First-principles data

| Formula | Symmetry | System | Functional | Remark | Highest zone-center phonon [cm⁻¹] |
|---|---|---|---|---|---|
| Cu2ZnSnSeTe3 | Cm, monoclinic | biaxially strained by +1% in the (001) plane | PBEsol | without LO-TO splitting | 200 |